Relaxed structures from a DFT study of these cases:
- bis(acetylacetonato)dioxomolybdenum adsorbed on TiN(111), with a full layer of O in the places of the next N, and H on one O in three
- the reaction O-H* + MoO2(acac)2 → O-MoO2(acac)* + Hacac (MoO2(acac)2 = bis(acetylacetonato)dioxomolybdenum) on TiN(111), with a full layer of O in the places of the next N, and H on one O in three

They can include metastable forms and reference structures, such as a clean host or a free molecule. Learned potentials proposed many of the starting structures, and made any amorphous part.

A slab (C10H21MoN63O48Ti84, net moment 1.1 μB), relaxed in r2SCAN+rVV10 with the first 84 atoms held:
227
Lattice="13.6884 0 0 -6.8442 11.8545 0 0 0 32.5" pbc="T T F"
O 4.563 0 6
O 1.63 0.564 6
O 12.385 1.129 6
O 9.452 1.694 6
O 6.518 2.258 6
O 3.585 2.822 6
O 0.652 3.387 6
O -2.281 3.952 6
O 8.474 4.516 6
O 5.541 5.08 6
O 2.607 5.645 6
O -0.326 6.21 6
O -3.259 6.774 6
O 7.496 7.338 6
O 4.563 7.903 6
O 1.63 8.468 6
O -1.304 9.032 6
O -4.237 9.596 6
O 6.518 10.161 6
O 3.585 10.726 6
O 0.652 11.29 6
Ti 9.126 0 6.95
Ti 6.192 0.564 6.95
Ti 3.259 1.129 6.95
Ti 0.326 1.694 6.95
Ti 11.081 2.258 6.95
Ti 8.148 2.822 6.95
Ti 5.215 3.387 6.95
Ti 2.281 3.952 6.95
Ti -0.652 4.516 6.95
Ti 10.103 5.08 6.95
Ti 7.17 5.645 6.95
Ti 4.237 6.21 6.95
Ti 1.304 6.774 6.95
Ti -1.63 7.338 6.95
Ti -4.563 7.903 6.95
Ti 6.192 8.468 6.95
Ti 3.259 9.032 6.95
Ti 0.326 9.596 6.95
Ti -2.607 10.161 6.95
Ti -5.541 10.726 6.95
Ti 5.215 11.29 6.95
N 0 0 8.17
N 10.755 0.564 8.17
N 7.822 1.129 8.17
N 4.889 1.694 8.17
N 1.956 2.258 8.17
N -0.978 2.822 8.17
N 9.778 3.387 8.17
N 6.844 3.952 8.17
N 3.911 4.516 8.17
N 0.978 5.08 8.17
N -1.956 5.645 8.17
N 8.8 6.21 8.17
N 5.866 6.774 8.17
N 2.933 7.338 8.17
N 0 7.903 8.17
N -2.933 8.468 8.17
N 7.822 9.032 8.17
N 4.889 9.596 8.17
N 1.956 10.161 8.17
N -0.978 10.726 8.17
N -3.911 11.29 8.17
Ti 4.563 0 9.389
Ti 1.63 0.564 9.389
Ti 12.385 1.129 9.389
Ti 9.452 1.694 9.389
Ti 6.518 2.258 9.389
Ti 3.585 2.822 9.389
Ti 0.652 3.387 9.389
Ti -2.281 3.952 9.389
Ti 8.474 4.516 9.389
Ti 5.541 5.08 9.389
Ti 2.607 5.645 9.389
Ti -0.326 6.21 9.389
Ti -3.259 6.774 9.389
Ti 7.496 7.338 9.389
Ti 4.563 7.903 9.389
Ti 1.63 8.468 9.389
Ti -1.304 9.032 9.389
Ti -4.237 9.596 9.389
Ti 6.518 10.161 9.389
Ti 3.585 10.726 9.389
Ti 0.652 11.29 9.389
N 9.124 0.001 10.614
N 6.199 0.566 10.612
N 3.259 1.127 10.613
N 0.322 1.697 10.613
N 11.078 2.259 10.612
N 8.149 2.82 10.611
N 5.215 3.387 10.61
N 2.285 3.952 10.609
N -0.654 4.513 10.613
N 10.101 5.084 10.614
N 7.168 5.645 10.611
N 4.236 6.206 10.609
N 1.304 6.776 10.614
N -1.626 7.341 10.61
N 9.124 7.898 10.611
N 6.189 8.472 10.613
N 3.265 9.035 10.614
N 0.325 9.594 10.611
N -2.609 10.164 10.613
N -5.538 10.727 10.612
N 5.216 11.292 10.61
Ti 0.002 -0.001 11.836
Ti 10.758 0.563 11.841
Ti 7.827 1.135 11.837
Ti 4.897 1.689 11.833
Ti 1.951 2.26 11.831
Ti -0.99 2.824 11.841
Ti 9.772 3.39 11.845
Ti 6.854 3.946 11.829
Ti 3.914 4.515 11.844
Ti 0.974 5.073 11.818
Ti -1.955 5.647 11.832
Ti 8.785 6.206 11.843
Ti 5.866 6.783 11.828
Ti 2.942 7.345 11.821
Ti -2.94 8.465 11.823
Ti 7.824 9.033 11.837
Ti 4.89 9.612 11.84
Ti 1.954 10.165 11.833
Ti -0.975 10.734 11.828
Ti 0.003 7.901 11.856
Ti -3.91 11.292 11.852
N 1.641 0.554 13.065
N 12.385 1.144 13.064
N 9.435 1.689 13.069
N 6.517 2.258 13.072
N 3.578 2.833 13.054
N 0.66 3.396 13.068
N -2.267 3.941 13.064
N 8.476 4.528 13.065
N 5.531 5.082 13.055
N 2.606 5.648 13.065
N -0.326 6.22 13.059
N -3.253 6.778 13.066
N 7.508 7.333 13.059
N 4.563 7.895 13.071
N 1.621 8.47 13.059
N -1.295 9.025 13.063
N -4.234 9.615 13.063
N 6.503 10.155 13.069
N 3.595 10.713 13.068
N 0.65 11.287 13.073
N -2.294 11.851 13.065
Ti 6.116 0.538 14.241
Ti 3.275 1.211 14.245
Ti 0.381 1.649 14.224
Ti 8.153 2.896 14.243
Ti -0.627 4.594 14.239
Ti 10.167 5.034 14.228
Ti 7.102 5.622 14.222
Ti -4.541 7.988 14.23
Ti 6.251 8.406 14.242
Ti 3.187 8.999 14.241
Ti -2.545 10.11 14.24
Ti 2.337 11.8 14.242
Ti 11.001 2.236 14.256
Ti 5.202 3.369 14.27
Ti 2.276 3.956 14.32
Ti 4.233 6.213 14.333
Ti 1.316 6.762 14.266
Ti -1.64 7.334 14.318
Ti 0.332 9.606 14.32
Ti -5.622 10.701 14.252
Ti 5.229 11.373 14.251
O 3.909 4.521 15.237
O 0.004 0.01 15.277
O 10.752 0.565 15.273
O 4.892 1.692 15.266
O 1.943 2.269 15.261
O -0.976 2.822 15.347
O 9.771 3.399 15.275
O 6.833 3.948 15.323
O 0.984 5.083 15.3
O -1.957 5.644 15.266
O 5.863 6.768 15.268
O 2.951 7.336 15.255
O -0.009 7.9 15.274
O -2.937 8.463 15.263
O 7.825 9.026 15.266
O 1.957 10.157 15.267
O -0.975 10.729 15.263
O 7.82 1.124 15.382
O 8.811 6.227 15.358
O 4.891 9.595 15.38
O -3.909 11.289 15.38
H 7.809 1.087 16.343
H -0.854 2.805 16.313
H 8.855 6.312 16.314
H 4.888 9.584 16.343
H -3.874 11.266 16.341
H 6.22 4.17 16.804
H 0.501 7.555 16.916
H 10.818 4.425 17.269
H 8.205 4.799 17.423
O 5.669 4.595 17.536
H 1.127 0.75 17.554
O 1.144 7.399 17.644
H 2.724 1.553 17.71
C 1.724 1.459 18.13
O 1.871 3.807 18.109
C 6.325 5.555 18.122
C 1.076 2.805 18.151
O -0.509 5.275 18.205
H -0.882 1.984 18.325
C -0.321 2.907 18.251
C -1.04 4.11 18.257
C 11.158 4.099 18.258
C 7.805 5.391 18.25
O 3.481 5.965 18.279
H 8.322 6.347 18.346
H 3.114 8.592 18.267
H 10.749 3.11 18.458
Mo 1.448 5.762 18.505
C 4.289 6.877 18.639
C 5.681 6.65 18.659
H 10.795 4.821 18.991
H 6.303 7.422 19.089
C 3.752 8.204 19.067
H 1.801 1.095 19.16
H 8.004 4.821 19.164
H 4.544 8.908 19.313
H 3.098 8.074 19.934
O 1.413 5.955 20.167

A slab (C5H13MoN63O46Ti84, net moment 0.9 μB), relaxed in r2SCAN+rVV10 with the first 84 atoms held:
212
Lattice="13.6884 0 0 -6.8442 11.8545 0 0 0 32.5" pbc="T T F"
O 4.563 0 6
O 1.63 0.564 6
O 12.385 1.129 6
O 9.452 1.694 6
O 6.518 2.258 6
O 3.585 2.822 6
O 0.652 3.387 6
O -2.281 3.952 6
O 8.474 4.516 6
O 5.541 5.08 6
O 2.607 5.645 6
O -0.326 6.21 6
O -3.259 6.774 6
O 7.496 7.338 6
O 4.563 7.903 6
O 1.63 8.468 6
O -1.304 9.032 6
O -4.237 9.596 6
O 6.518 10.161 6
O 3.585 10.726 6
O 0.652 11.29 6
Ti 9.126 0 6.95
Ti 6.192 0.564 6.95
Ti 3.259 1.129 6.95
Ti 0.326 1.694 6.95
Ti 11.081 2.258 6.95
Ti 8.148 2.822 6.95
Ti 5.215 3.387 6.95
Ti 2.281 3.952 6.95
Ti -0.652 4.516 6.95
Ti 10.103 5.08 6.95
Ti 7.17 5.645 6.95
Ti 4.237 6.21 6.95
Ti 1.304 6.774 6.95
Ti -1.63 7.338 6.95
Ti -4.563 7.903 6.95
Ti 6.192 8.468 6.95
Ti 3.259 9.032 6.95
Ti 0.326 9.596 6.95
Ti -2.607 10.161 6.95
Ti -5.541 10.726 6.95
Ti 5.215 11.29 6.95
N 0 0 8.17
N 10.755 0.564 8.17
N 7.822 1.129 8.17
N 4.889 1.694 8.17
N 1.956 2.258 8.17
N -0.978 2.822 8.17
N 9.778 3.387 8.17
N 6.844 3.952 8.17
N 3.911 4.516 8.17
N 0.978 5.08 8.17
N -1.956 5.645 8.17
N 8.8 6.21 8.17
N 5.866 6.774 8.17
N 2.933 7.338 8.17
N 0 7.903 8.17
N -2.933 8.468 8.17
N 7.822 9.032 8.17
N 4.889 9.596 8.17
N 1.956 10.161 8.17
N -0.978 10.726 8.17
N -3.911 11.29 8.17
Ti 4.563 0 9.389
Ti 1.63 0.564 9.389
Ti 12.385 1.129 9.389
Ti 9.452 1.694 9.389
Ti 6.518 2.258 9.389
Ti 3.585 2.822 9.389
Ti 0.652 3.387 9.389
Ti -2.281 3.952 9.389
Ti 8.474 4.516 9.389
Ti 5.541 5.08 9.389
Ti 2.607 5.645 9.389
Ti -0.326 6.21 9.389
Ti -3.259 6.774 9.389
Ti 7.496 7.338 9.389
Ti 4.563 7.903 9.389
Ti 1.63 8.468 9.389
Ti -1.304 9.032 9.389
Ti -4.237 9.596 9.389
Ti 6.518 10.161 9.389
Ti 3.585 10.726 9.389
Ti 0.652 11.29 9.389
N 6.2 0.564 10.61
N 3.259 1.127 10.614
N 0.319 1.697 10.613
N 11.079 2.258 10.611
N 8.148 2.821 10.613
N 5.213 3.39 10.61
N 2.284 3.951 10.608
N -0.652 4.514 10.614
N 10.103 5.085 10.613
N 7.171 5.648 10.615
N 4.236 6.207 10.611
N 1.301 6.776 10.614
N -1.626 7.341 10.612
N 9.124 7.898 10.613
N 6.191 8.471 10.611
N 3.265 9.034 10.612
N 0.323 9.594 10.61
N -2.611 10.163 10.612
N -5.538 10.726 10.613
N 5.215 11.289 10.612
N 2.282 11.853 10.611
Ti 0.001 0.002 11.838
Ti 10.755 0.568 11.836
Ti 7.832 1.126 11.834
Ti 4.899 1.686 11.82
Ti 1.943 2.254 11.822
Ti -0.99 2.824 11.837
Ti 9.778 3.393 11.837
Ti 6.851 3.946 11.83
Ti 3.908 4.521 11.85
Ti 0.977 5.079 11.832
Ti -1.957 5.647 11.838
Ti 8.794 6.206 11.847
Ti 5.863 6.784 11.836
Ti 2.934 7.345 11.819
Ti -2.934 8.467 11.833
Ti 7.823 9.029 11.836
Ti 4.888 9.599 11.847
Ti 1.952 10.156 11.833
Ti -0.981 10.73 11.835
Ti 0.004 7.902 11.852
Ti -3.911 11.294 11.85
N 1.639 0.557 13.064
N 12.388 1.139 13.07
N 9.436 1.69 13.067
N 6.515 2.26 13.068
N 3.585 2.829 13.052
N 0.659 3.39 13.07
N -2.266 3.943 13.069
N 8.475 4.532 13.07
N 5.536 5.073 13.056
N 2.612 5.642 13.059
N -0.33 6.223 13.063
N -3.265 6.773 13.074
N 7.502 7.333 13.07
N 4.559 7.895 13.071
N 1.622 8.467 13.058
N -1.294 9.022 13.068
N -4.234 9.611 13.066
N 6.502 10.156 13.069
N 3.596 10.725 13.058
N 0.654 11.304 13.064
N -2.294 11.851 13.063
Ti 6.117 0.548 14.239
Ti 3.276 1.205 14.235
Ti 0.389 1.651 14.239
Ti 11.006 2.232 14.248
Ti 8.161 2.902 14.244
Ti -0.627 4.596 14.248
Ti 1.333 6.742 14.221
Ti -4.551 7.98 14.246
Ti 3.217 9.03 14.213
Ti -2.547 10.113 14.249
Ti -5.617 10.702 14.25
Ti 5.223 3.387 14.312
Ti 2.271 3.956 14.325
Ti 10.166 5.028 14.25
Ti 7.089 5.629 14.25
Ti 4.25 6.207 14.28
Ti -1.688 7.323 14.288
Ti 6.239 8.427 14.268
Ti 0.336 9.661 14.263
Ti 5.23 11.355 14.279
Ti 2.336 11.792 14.254
O 3.908 4.493 15.218
O 0.005 0.01 15.261
O 10.75 0.565 15.26
O 4.893 1.699 15.26
O 1.959 2.267 15.263
O 9.774 3.387 15.264
O 6.837 3.946 15.267
O 0.987 5.078 15.261
O -1.95 5.644 15.264
O 5.855 6.781 15.267
O 0.003 7.912 15.336
O -2.938 8.471 15.263
O 7.823 9.031 15.26
O 4.889 9.602 15.336
O 1.954 10.152 15.253
O -0.977 10.734 15.255
O 7.823 1.127 15.377
O -0.977 2.824 15.379
O 8.799 6.21 15.382
O 2.93 7.351 15.404
O -3.911 11.293 15.381
H 7.829 1.11 16.34
H -0.972 2.825 16.342
H 8.803 6.219 16.345
H 0.31 7.887 16.328
H 4.658 9.424 16.322
H -3.912 11.285 16.343
Mo 2.862 7.564 17.51
O 1.13 7.794 17.514
O 4.02 8.865 17.531
H 3.689 3.096 17.57
H 5.31 3.73 17.641
O 3.599 5.699 17.625
C 4.401 3.591 18.234
C 3.864 4.926 18.621
H 4.609 2.965 19.099
O 2.862 7.484 19.595
C 3.677 5.282 19.951
C 3.197 6.533 20.368
H 3.929 4.556 20.71
C 3.054 6.827 21.829
H 2.025 7.131 22.031
H 3.69 7.678 22.08
H 3.318 5.978 22.454
